Computed values

| crystal | symmetry | system | method | remark | result |
|---|---|---|---|---|---|
| (110) β′-CuZn surface | - | 14.7 Å film | PBEsol+D3(BJ) | - | density of electronic states g(E) within roughly 0.2 eV on either side of the Fermi level 0.302 states/eV per atom |
| C2NbSi | R3m, No. 160 | - | DFT-PBEsol | - | density of electronic states g(E) within roughly 0.2 eV on either side of the Fermi level 0.461 states/eV per atom; average electron speed at the Fermi level 3.404 10⁵ m/s |
| (010) CoGePtSi surface | Pmc21, No. 26 | 12.1 Å film | r2SCAN+rVV10 | - | density of electronic states g(E) within roughly 0.2 eV on either side of the Fermi level 0.322 states/eV per atom |
| (11-20) NNbTa surface | P3m1, No. 156 | 4.6 Å film | PW91 | - | density of electronic states g(E) within roughly 0.2 eV on either side of the Fermi level 0.752 states/eV per atom |
| (010) Si2TiZr surface | P21/m, No. 11 | 5.5 Å film | DFT (LDA) | - | density of electronic states g(E) within roughly 0.2 eV on either side of the Fermi level 0.547 states/eV per atom |
| (10-10) CoNi surface | R-3m, No. 166 | 5.6 Å film | WC | - | density of electronic states g(E) within roughly 0.2 eV on either side of the Fermi level 1.379 states/eV per atom; spin polarisation in the vicinity of the Fermi level -77.64 %; max. atomic spin moment ms 1.833 μB |
| TlPb | - | (11-20) film, about 10 Å thick ({110} on the underlying cubic axes), with In for the outermost Pb | DFT (LDA) | - | density of electronic states g(E) within roughly 0.2 eV on either side of the Fermi level 0.501 states/eV per atom |
| cubic Sn3Y | - | - | DFT-PBEsol | doubtful | density of electronic states g(E) within roughly 0.2 eV on either side of the Fermi level 0.485 states/eV per atom |
| CoNiAl2 | - | (110) film, about 10 Å thick, with Cu for the outermost Al | DFT-PBE | - | density of electronic states g(E) within roughly 0.2 eV on either side of the Fermi level 0.722 states/eV per atom; spin polarisation in the vicinity of the Fermi level -21.83 %; max. atomic spin moment ms 1.225 μB |
| (111) L12 LaPd3 surface | - | 7.2 Å film | DFT-PBE | - | density of electronic states g(E) within roughly 0.2 eV on either side of the Fermi level 0.440 states/eV per atom |
| δ-NTi | - | - | DFT-PBE | - | density of electronic states g(E) within roughly 0.2 eV on either side of the Fermi level 0.407 states/eV per atom; average electron speed at the Fermi level 7.254 10⁵ m/s |
| (110) B2 AlNi surface | - | 6.1 Å film | DFT-PBEsol | - | density of electronic states g(E) within roughly 0.2 eV on either side of the Fermi level 0.477 states/eV per atom |
| NbS4Sn | C2/m, No. 12 | two-dimensional (2D) nanosheet, 2 layers | DFT-PBE | - | density of electronic states g(E) within roughly 0.2 eV on either side of the Fermi level 0.429 states/eV per atom |
| As2Cu2Sr | I4/mmm, No. 139 | - | DFT (r2SCAN) | - | density of electronic states g(E) within roughly 0.2 eV on either side of the Fermi level 0.346 states/eV per atom |
| (11-20) MoN surface | P63/mmc, No. 194 | 5.6 Å film | DFT (r2SCAN) | - | density of electronic states g(E) within roughly 0.2 eV on either side of the Fermi level 0.497 states/eV per atom |
| (100) HfSiTe surface | P4/nmm, No. 129 | 5.5 Å film | WC | doubtful | density of electronic states g(E) within roughly 0.2 eV on either side of the Fermi level 0.493 states/eV per atom |
| Cu3Zn2 | Immm, No. 71 | - | DFT-PBE | - | density of electronic states g(E) within roughly 0.2 eV on either side of the Fermi level 0.280 states/eV per atom |
| (11-20) N2WZr surface | P-6m2, No. 187 | 5.5 Å film | DFT-PBE | - | density of electronic states g(E) within roughly 0.2 eV on either side of the Fermi level 0.204 states/eV per atom |
| (100) AuCu surface | Pmmn, No. 59 | 7.0 Å film | DFT (LDA) | - | density of electronic states g(E) within roughly 0.2 eV on either side of the Fermi level 0.280 states/eV per atom |
| (100) MoTi surface | Cmmm, No. 65 | 14.3 Å film | PBE+rVV10L | - | density of electronic states g(E) within roughly 0.2 eV on either side of the Fermi level 1.328 states/eV per atom |
| (100) MoW4 surface | C2/m, No. 12 | 6.4 Å film | r2SCAN+rVV10 | - | density of electronic states g(E) within roughly 0.2 eV on either side of the Fermi level 0.893 states/eV per atom |
| (001) MnP-type GeNi surface | - | 5.7 Å film | DFT (r2SCAN) | - | density of electronic states g(E) within roughly 0.2 eV on either side of the Fermi level 0.514 states/eV per atom |
| TaB | Fm-3m | (001) surface, 9.2 Å film | DFT-PBEsol | - | density of electronic states g(E) within roughly 0.2 eV on either side of the Fermi level 0.206 states/eV per atom |
| (10-10) CoNiTe4 surface | P-3m1, No. 164 | 10.0 Å film | DFT-PBE | - | density of electronic states g(E) within roughly 0.2 eV on either side of the Fermi level 0.702 states/eV per atom |
| (110) L10-ordered GaMn surface | - | 15.3 Å film | DFT-PBEsol | - | density of electronic states g(E) within roughly 0.2 eV on either side of the Fermi level 0.580 states/eV per atom; spin polarisation in the vicinity of the Fermi level -27.20 %; max. atomic spin moment ms 3.448 μB |
| HfN2Ta | P-6m2, No. 187 | - | DFT-PBEsol | - | density of electronic states g(E) within roughly 0.2 eV on either side of the Fermi level 0.321 states/eV per atom; average electron speed at the Fermi level 4.974 10⁵ m/s |
| TaNbC2 | R-3m | - | DFT (LDA) | - | density of electronic states g(E) within roughly 0.2 eV on either side of the Fermi level 0.327 states/eV per atom; average electron speed at the Fermi level 7.709 10⁵ m/s |
| (010) C5Ti2Zr3 surface | C2/m, No. 12 | 6.9 Å film | DFT-PBE | - | density of electronic states g(E) within roughly 0.2 eV on either side of the Fermi level 0.207 states/eV per atom |
| (110) InMnNi2 surface | Fm-3m, No. 225 | 8.6 Å film | DFT-PBEsol | - | density of electronic states g(E) within roughly 0.2 eV on either side of the Fermi level 0.656 states/eV per atom; spin polarisation in the vicinity of the Fermi level -23.71 %; max. atomic spin moment ms 4.059 μB |
| FeB-type SiTi | Pnma, No. 62 | - | DFT-PBEsol | - | density of electronic states g(E) within roughly 0.2 eV on either side of the Fermi level 0.314 states/eV per atom |
| Nb2CN | Pmmn | (010) surface, 4.4 Å film | r2SCAN+rVV10 | doubtful | density of electronic states g(E) within roughly 0.2 eV on either side of the Fermi level 0.652 states/eV per atom |
| (010) B3N2P surface | Cm, No. 8 | 8.0 Å film | DFT (LDA) | - | density of electronic states g(E) within roughly 0.2 eV on either side of the Fermi level 0.079 states/eV per atom |